Computed values

With r²SCAN+D3(BJ), we obtain for diamond (carbon) (-1% uniaxial strain along [110]) a static permittivity of 6. In the lab, unstrained C (cubic, Fd-3m) shows a static permittivity of 5.7.

With DFT (PBE), we obtain for CoIn3 (space group P42/mnm, no. 136) a density of states within about 0.4 eV of the Fermi level of 0.395 states/eV per atom.

Calculations on CdFeZnF6 (space group Cc, no. 9) with PBE+U yield a lattice constant a of 5.447 Å, a lattice constant b of 9.344 Å, a lattice constant c of 9.644 Å and a β of the conventional cell of 90.10 °.

With DFT (PBE), we obtain for SiHfCN (space group P4/mmm) (remark: without LO-TO splitting) a top optical phonon of 588 cm-1.